Computed values

(11-20) Ga2Pd2ScY surface (space group #164), 4.4-Å-thick slab by vdW-DF3-opt1 => density of states N(E) averaged over approximately E_F ± 0.2 eV 0.756 states/eV per atom
Ag3CuS4Se2Sn2 (space group #1) by PBEsol => enthalpy of formation -0.25 eV/atom
LaMg2Pd (space group #63), Mg-site Al (AlMg), substituted fraction x = 1/12 by PBEsol => substitution energy E_sub -0.47 eV
(010) Ga2Zr surface (space group #65), 6.4-Å-thick slab by AM05 (remark: doubtful) => work function Φ 3.72 eV
(10-10) CdCo2F6 surface (space group #162), 17.9-Å-thick slab by LDA+U (remark: doubtful: it includes the strain energy of another functional's geometry) => surface energy 1.16 J/m²
Ir3Ru3V2 (space group #6), neutral Ru-on-vanadium antisite defect (Ru_V) (site 1 of 2), 32-atom supercell by PBEsol => density of states N(E) averaged over approximately E_F ± 0.4 eV 0.841 states/eV per atom
LaZr2Ir2 (space group I4/mmm) by r²SCAN => a 4.565 Å, c lattice constant 10.96 Å, ρ_calc 10.26 g/cm³, mean nearest-neighbor separation 2.823 Å, minimum interatomic distance 2.622 Å
La3NTeSe (space group P21/m), (110) surface, 3.8 Å film by r²SCAN => EA 2.56 eV